compound	symmetry	case	theory	remark	result
In2GaAlO6	R3	+2.4% uniaxial strain along [1-100], other dimensions held	GGA-PBE	doubtful	hole effective mass m_h* harmonically averaged over directions 1.683 m_0
beta-tridymite silicon(IV) oxide	-	shear strain of +4.5% between the [1-100] and [11-20] directions	GGA-PBEsol	doubtful	hole effective mass m_h* harmonically averaged over directions 1.508 m_0
KLaZr₂O₆	I-42m, tetragonal	-0.8% (001) biaxial strain	revTPSS	-	hole effective mass m_h* harmonically averaged over directions 1.306 m_0
Ge₃ZrO₈	P-4m2, tetragonal	-	GGA-PBE	doubtful	hole effective mass m_h* harmonically averaged over directions 1.982 m_0
CdSnS₂	R3m, rhombohedral	[1-100] axis strained uniaxially by -0.75%	PBE+D3(BJ)	-	hole effective mass m_h* harmonically averaged over directions 0.427 m_0; strain energy 0.189 meV atom⁻¹; tension-positive uniaxial stress -0.241 GPa
Cs₂PbSnCl₆	P4/m, tetragonal	under uniaxial strain of -3% in the [110] direction, other dimensions fixed	GGA-PBE	-	hole effective mass m_h* harmonically averaged over directions 0.221 m_0; strain energy 3.972 meV atom⁻¹; tension-positive uniaxial stress -1.191 GPa
Na₃V₆N₁₁	P4bm, tetragonal	+3.6% (100) biaxial strain, out-of-plane dimension fixed	r²SCAN	-	hole effective mass m_h* harmonically averaged over directions 1.872 m_0; strain energy 15.86 meV atom⁻¹; average of the two in-plane principal stresses (tension taken as positive) 4.957 GPa
Ba3In2O3S3	Imm2	-	r²SCAN	-	hole effective mass m_h* harmonically averaged over directions 1.091 m_0
Ge4Se3Te	Pm	-	DFT-LDA	-	hole effective mass m_h* harmonically averaged over directions 0.344 m_0
SnGe₂SiO₈	C2/m, monoclinic	+1% (001) biaxial strain, out-of-plane dimension fixed	PBEsol+D3	-	hole effective mass m_h* harmonically averaged over directions 1.383 m_0
Mg₃Zn₅S₄Se₄	Pm, monoclinic	under uniaxial strain of +1.5% in the [010] direction, other dimensions fixed	GGA-PBEsol	-	hole effective mass m_h* harmonically averaged over directions 0.385 m_0; strain energy 1.296 meV atom⁻¹; tension-positive uniaxial stress 1.408 GPa
berlinite (aluminium orthophosphate)	-	-	GGA-PBEsol	doubtful	hole effective mass m_h* harmonically averaged over directions 3.711 m_0
Sn3GeSi2N8	Imm2	+1.12% shear strain between [001] and [010]	DFT-LDA	-	hole effective mass m_h* harmonically averaged over directions 0.891 m_0
Cd₂SeSO₈	Amm2, orthorhombic	-	mBJ	-	hole effective mass m_h* harmonically averaged over directions 1.957 m_0
InGa3Se4	Cm	+2.25% uniaxial strain along [100]	PBE+D3	-	hole effective mass m_h* harmonically averaged over directions 0.230 m_0
Sr2HfTiO6	Amm2	-1.5% biaxial strain in the (001) plane	BLYP+U	doubtful	hole effective mass m_h* harmonically averaged over directions 1.530 m_0
Sn₃SSe₅	-	2D form	GLLB-SC	-	hole effective mass m_h* harmonically averaged over directions 0.429 m_0
LuIn₃O₆	R3, rhombohedral	-	WC	doubtful	hole effective mass m_h* harmonically averaged over directions 2.352 m_0
GeSnS₂Se₂	-	2D form, under an in-plane biaxial strain of +1.2%	PBE+D3(BJ)	-	hole effective mass m_h* harmonically averaged over directions 0.379 m_0; strain energy 3.076 meV atom⁻¹; average in-plane stress σ_2D (+ tensile, − compressive) 1.070 N/m
MgCdGa₂Al₂O₈	Imm2, orthorhombic	[100] axis strained uniaxially by -2%	r²SCAN	-	hole effective mass m_h* harmonically averaged over directions 1.413 m_0; strain energy 3.029 meV atom⁻¹; tension-positive uniaxial stress -4.548 GPa
GeSi₂N₄	Pm, monoclinic	[001] axis strained uniaxially by -3%	GFN1-xTB (tight binding)	-	hole effective mass m_h* harmonically averaged over directions 2.059 m_0; strain energy 6.167 meV atom⁻¹; tension-positive uniaxial stress -5.441 GPa
cubic CsPbCl3	Pm-3m	-	GGA-PBE	-	hole effective mass m_h* harmonically averaged over directions 0.184 m_0
MoTeBr	F-43m, cubic	-	GGA-PBE	-	hole effective mass m_h* harmonically averaged over directions 3.607 m_0
ScGaSb₂	P3m1, trigonal	-	SCAN	doubtful	hole effective mass m_h* harmonically averaged over directions 0.200 m_0